DFT results

According to r2SCAN, the Cl-O pair (Cl off-centre on a vacant Ru site and interstitial O) in Ru (P63/mmc) (96-site supercell, 3.02 Å apart, sharing no host neighbours, Cl beside 3 Ru, O beside 4 Ru) (remark: not checked against measurements; may include binding to the vacancy beside Cl; the interaction reaches far, so further shells and periodic images may matter) has a binding energy of the complex (positive if association is favoured) of 0.308 eV.
At the PBEsol on rescaled r2SCAN geometries level, the Ti-F pair (Ti on Mo's site and F off-centre on a vacant Mo site) in Mo (Im-3m) (108-site supercell) (remark: the same calculation in r2SCAN missed its lab check on indium's pairs in Cu and Ag; may include binding to the vacancy beside F) shows a binding energy E_b in the most energetically favorable arrangement identified (positive values indicate attraction) of 0.374 eV.
At the r2SCAN level, interstitial O paired with V substituting for Cu in copper (Cu) (Fm-3m) (supercell with 108 lattice sites) (remark: not checked against measurements) shows a binding energy E_b in the most energetically favorable arrangement identified (positive values indicate attraction) of 1.037 eV.
According to RPBE on rescaled r2SCAN geometries, interstitial H paired with Al substituting for Rh in elemental rhodium (Rh) (Fm-3m) (supercell with 108 lattice sites) (remark: not checked against measurements) has a binding energy E_b in the most energetically favorable arrangement identified (positive values indicate attraction) of 0.049 eV.
According to r2SCAN, the substitutional Ti-Ti pair on Al sites in ruthenium monoaluminide (RuAl) (Pm-3m) (CsCl prototype, 108-site cell, d_pair = 4.24 Å, d_sites = 4.22 Å, 2 host atoms neighboring both defects) (remark: not checked against measurements) has a binding energy of the complex (positive if association is favoured) of -0.033 eV.
According to r2SCAN, the O_i-S_i defect pair in copper dialuminide (CuAl2) (I4/mcm) (θ-phase structure, supercell of 96 sites, pair separation 4.47 Å, no shared host neighbors, O with 4 Al neighbors, S with 4 Al neighbors) (remark: not checked against measurements; the lone S has another site of nearly the same energy) has a binding energy of the complex (positive if association is favoured) of -0.179 eV.